crystal  symmetry  case  functional  remark  result
WC  P-6m2  randomly placed Ru atoms on W sites, 2.9 per 100 lattice sites, or 6% of the W sites, atoms at rest, averaged over directions  PBEsol + Kubo-Greenwood  over 15% unsure, as the sampled cells differ; the extrapolation to zero broadening is over 20% unsure; the cells have too few levels near the Fermi level for a sure extrapolation  electrical resistivity in the T → 0 limit 109 μΩ-cm; ratio of residual resistivity ρ0 to defect content 37 μΩ cm per % of sites
Rh  Fm-3m  Ag randomly substituted for Rh, defect-to-lattice-site ratio 2.9:100, frozen ions, orientationally averaged  LDA + Kubo-Greenwood on PBEsol geometries  -  electrical resistivity in the T → 0 limit 6.6 μΩ-cm; ratio of residual resistivity ρ0 to defect content 2.3 μΩ cm per % of sites
amorphous Ti60Si15C25  -  melt-quenched, atoms at rest  LDA + Kubo-Greenwood on PBEsol geometries  the same calculation in r2SCAN missed its lab check on glasses; some light atoms bonded to each other; a learned potential made the glass  residual (temperature-independent) part of the resistivity 211 μΩ-cm
CuAl2  I4/mcm  randomly placed Pt atoms on Cu sites, 11.9 per 100 lattice sites, or 36% of the Cu sites, atoms at rest, averaged over directions  r2SCAN + Kubo-Greenwood on PBEsol geometries  -  electrical resistivity in the T → 0 limit 17.7 μΩ-cm; ratio of residual resistivity ρ0 to defect content 1.5 μΩ cm per % of sites